Calculated properties

Crystal; Space group; System; Method; Remark; Result
TiCoNiCu; #99; (110)-oriented surface, 6.3 Å thick film; mBEEF; -; magnetic moment 0.21 μB per atom
CdZnO2; I-42d; neutral Zn vacancy, 32-atom cell, from the pure elements; r²SCAN+D3(BJ)-ATM; -; defect formation energy 6.49 eV
ZrPd12Bi3; P4/mmm; neutral Pd vacancy (site 1 of 5), 32-atom cell, from the pure elements; HSE06; doubtful: it includes the strain energy of another functional's geometry; defect formation energy 2.33 eV
NbSn2; #140; (101)-oriented surface, 8.6 Å thick film; PET-OMat-S (machine-learned potential); -; surface energy σ 1.01 J m-2
HfTi5Nb2N8; #139; N(i) (q = 0), 32-atom supercell; r2SCAN; -; maximum change in position of a host atom 0.650 angstrom
Ti2Ru4PtAl3; #160; Al(Ti) (q = 0) (next to 6 Al, 1 Pt and 7 Ru), 30-atom simulation cell, with respect to the elemental phases; PET-OMAD-S (machine-learned potential); -; defect formation energy 0.47 eV
PtSO4; #63; -; HSE06; -; calculated bandgap energy 1.61 eV
BaWO4; #11; -; PBEsol; -; "calculated widest gap in the density of states around EF 2.407 eV; calculated electronic gap between occupied and empty levels 2.407 eV"